Simulation summary

With HSE06-D3(BJ)//r2SCAN+rVV10, we obtain for the reaction La* + 3 F* + 2 HNMe2(g) → La vacancy + LaF(NMe2)2(g) + 2 HF(g) at a top La atom (originally bonded to 9 F) on LaF3(0001) (1.33 nm² cell) (remark: r2SCAN+rVV10 missed its lab check on which materials etch) an energy change of the overall reaction per etched atom of 8.76 eV.
Calculations on the reaction Sc* + 3 F* + 2 CH3OH(g) → Sc vacancy + ScF(OCH3)2(g) + 2 HF(g) at a top Sc atom (originally bonded to 5 F) on ScF₃(100) (5-fold-coordinated site) (A = 1.62 nm² per surface cell) with ωB97M-V//r2SCAN+rVV10 (remark: r2SCAN+rVV10 missed its lab check on which materials etch; the vacancy's form may be peculiar to r2SCAN+rVV10) yield an energy change of the overall reaction per etched atom of 6.47 eV.
Calculations on the reaction Al* + 3 F* + 2 H2O(g) → Al vacancy + AlF(OH)2(g) + 2 HF(g) at a top Al atom (originally bonded to 3 O and 3 F) on α-Al₂O₃(0001) slab with a fluorinated surface holding 15.3 F per nm² (A = 1.37 nm² per surface cell) with HSE06-D3(BJ)//r2SCAN+rVV10 (remark: r2SCAN+rVV10 missed its lab check on which materials etch) yield an energy change of the overall reaction per etched atom of 5.49 eV.
With RPBE//r2SCAN+rVV10, we obtain for the reaction Ga* + 3 F* + 3 SiCl4(g) → Ga vacancy + GaCl3(g) + 3 SiFCl3(g) at a top Ga atom (originally bonded to 3 F and 2 O) on fluorinated β-Ga₂O₃(010) with 11.6 F/nm² (A = 1.37 nm² per surface cell) (remark: r2SCAN+rVV10 missed its lab check on which materials etch; the surface is metastable, as it has a lower form) an energy change of the overall reaction per etched atom of -0.26 eV.
Calculations on the reaction Ga* + 3 F* + 3 Al(CH3)3(g) → Ga vacancy + Ga(CH3)3(g) + 3 AlF(CH3)2(g) at a top Ga atom (originally bonded to 6 F) on GaF3(01-12) at its sixfold site (2.01 nm² cell) with ωB97M-V//r2SCAN+rVV10 (remark: r2SCAN+rVV10 missed its lab check on which materials etch) yield an energy change of the overall reaction per etched atom of 0.85 eV.
With HSE06-D3(BJ)//r2SCAN+rVV10, we obtain for the reaction Hf* + 4 F* + HI(g) → Hf vacancy + HfF3I(g) + HF(g) at a top Hf atom (originally bonded to 6 F) on HfF₄ (100) (A = 1.52 nm² per surface cell) (remark: r2SCAN+rVV10 missed its lab check on which materials etch) an energy change of the overall reaction per etched atom of 3.45 eV.
With rev-vdW-DF2//r2SCAN+rVV10, we obtain for the reaction Al* + 3 F* + 2 CO(g) → AlF3(CO)2(g) at the added Al atom (originally bonded to 5 F) on defective α-AlF₃(011̄2) surface with one AlF₃ added as an ad-unit (A = 1.92 nm² per surface cell) (remark: not checked against measurements) an energy change of the overall reaction per etched atom of 1.87 eV.
Calculations on the etch reaction MnCl2(s) + Hhfac(g) → MnCl(hfac)(g) + HCl(g) of bulk crystalline MnCl₂ in R-3m with r2SCAN+rVV10 yield an energy change of the overall reaction per etched atom of 2.11 eV.
Calculations on the reaction Co* + 2 Cl* + 2 CH4(g) → Co vacancy + Co(CH3)2(g) + 2 HCl(g) at a top Co atom (originally bonded to 5 Cl) on CoCl₂ (101̄4) (A = 1.49 nm² per surface cell) with r2SCAN+rVV10 (remark: this method missed its lab check on which materials etch) yield an energy change of the overall reaction per etched atom of 6.85 eV.
Calculations on the reaction In* + 3 F* + 3 Si(CH3)3(OCH3)(g) → In vacancy + In(OCH3)3(g) + 3 SiF(CH3)3(g) at a top In atom (originally bonded to 6 F) on InF₃ (011̄2) (A = 1.17 nm² per surface cell) with rev-vdW-DF2//r2SCAN+rVV10 (remark: r2SCAN+rVV10 missed its lab check on which materials etch) yield an energy change of the overall reaction per etched atom of 3.72 eV.
Calculations on the reaction Ru* + 2 HCl(g) + CO(g) → RuCl2(CO)(g) + H2(g) at the added Ru atom (originally bonded to 3 Ru) on Ru(0001) slab with an adatom (A = 1.57 nm² per surface cell) with r2SCAN+rVV10 (remark: not checked against measurements; another spin state is close in energy) yield an energy change of the overall reaction per etched atom of -0.53 eV.
Calculations on the etch reaction CdF2(s) + 2 CH4(g) → Cd(CH3)2(g) + 2 HF(g) of bulk CdF2 in Fm-3m with r2SCAN+rVV10 yield an energy change of the overall reaction per etched atom of 4.81 eV.
With r2SCAN+rVV10, we obtain for the reaction Zn* + 2 F* + SiCl4(g) → ZnFCl(g) + SiFCl3(g) at the added Zn atom (originally bonded to 5 F) on ZnF2(110) with one added ZnF2 unit (1.65 nm² cell) (remark: this method missed its lab check on which materials etch) an energy change of the overall reaction per etched atom of 1.35 eV.
With RPBE//r2SCAN+rVV10, we obtain for the reaction Ba* + 2 F* + Sn(acac)2(g) → Ba vacancy + BaF(acac)(g) + SnF(acac)(g) at a top Ba atom (originally bonded to 7 F) on BaF2(111) (1.48 nm² cell) (remark: r2SCAN+rVV10 missed its lab check on which materials etch) an energy change of the overall reaction per etched atom of 3.59 eV.
Calculations on the etch reaction ZrF4(s) + 4 H2(g) → ZrH4(g) + 4 HF(g) of bulk crystalline ZrF₄ in C2/c with ωB97M-V//r2SCAN+rVV10 (remark: only r2SCAN+rVV10 has a lab check's verdict) yield an energy change of the overall reaction per etched atom of 11.80 eV.
Calculations on the reaction Y* + 3 F* + 2 H2(g) → Y vacancy + YH2F(g) + 2 HF(g) at a top Y atom (originally bonded to 8 F) on YF₃ (010) (A = 1.66 nm² per surface cell) with RPBE//r2SCAN+rVV10 (remark: r2SCAN+rVV10 missed its lab check on which materials etch) yield an energy change of the overall reaction per etched atom of 8.16 eV.
With RPBE//r2SCAN+rVV10, we obtain for the reaction Rh* + 2 HCl(g) + 2 CO(g) → RhCl2(CO)2(g) + H2(g) at the added Rh atom (originally bonded to 3 Rh) on Rh(111) with an adatom (1.55 nm² cell) (remark: not checked against measurements; its electronic state is in doubt; r2SCAN+rVV10's magnetism here may be an artefact) an energy change of the overall reaction per etched atom of -1.78 eV.
Calculations on the etch reaction NiCl2(s) + en(g) → NiCl2(en)(g) (en = ethylenediamine) of bulk crystalline NiCl₂ in R-3m with HSE06-D3(BJ)//r2SCAN+rVV10 (remark: only r2SCAN+rVV10 has a lab check's verdict) yield an energy change of the overall reaction per etched atom of 0.25 eV.
Calculations on the reaction Mg* + 2 HCOOH(g) → Mg vacancy holding 2 H + Mg(HCOO)2(g) at a top Mg atom (originally bonded to 5 O) on clean MgO(100) surface (A = 1.41 nm² per surface cell) with ωB97M-V//r2SCAN+rVV10 (remark: r2SCAN+rVV10 missed its lab check on which materials etch) yield an energy change of the overall reaction per etched atom of 0.65 eV.
Calculations on the etch reaction MgCl2(s) + TMEDA(g) → MgCl2(TMEDA)(g) (TMEDA = tetramethylethylenediamine) of bulk crystalline MgCl₂ in R-3m with r2SCAN+rVV10 yield an energy change of the overall reaction per etched atom of 0.30 eV.
With RPBE//r2SCAN+rVV10, we obtain for the reaction Cu* + 2 HCl(g) + PMe3(g) → CuCl2(PMe3)(g) + H2(g) at the added Cu atom (originally bonded to 3 Cu) on Cu(111) slab with an adatom (A = 1.37 nm² per surface cell) (remark: not checked against measurements) an energy change of the overall reaction per etched atom of -1.08 eV.
With rev-vdW-DF2//r2SCAN+rVV10, we obtain for the reaction Al* + 3 F* + 2 HCOOH(g) → Al vacancy + AlF(HCOO)2(g) + 2 HF(g) at a top Al atom (originally bonded to 4 F and 2 O) on non-crystalline AlOF (on a reconstructed surface, cell area 1.39 nm²) (remark: r2SCAN+rVV10 missed its lab check on which materials etch; one site of one small amorphous model) an energy change of the overall reaction per etched atom of 4.59 eV.
With ωB97M-V//r2SCAN+rVV10, we obtain for the reaction Sn* + 4 F* + 4 Sn(acac)2(g) → Sn vacancy + Sn(acac)4(g) + 4 SnF(acac)(g) at a top Sn atom (originally bonded to 5 O and 1 F) on fluorinated rutile SnO2(110), with 9.3 F per nm² (1.29 nm² cell) (remark: r2SCAN+rVV10 missed its lab check on which materials etch; sensitive to the slab's thickness) an energy change of the overall reaction per etched atom of 5.45 eV.
Calculations on the etch reaction MgF2(s) + HI(g) → MgFI(g) + HF(g) of bulk crystalline MgF₂ in P42/mnm with RPBE//r2SCAN+rVV10 (remark: only r2SCAN+rVV10 has a lab check's verdict) yield an energy change of the overall reaction per etched atom of 2.79 eV.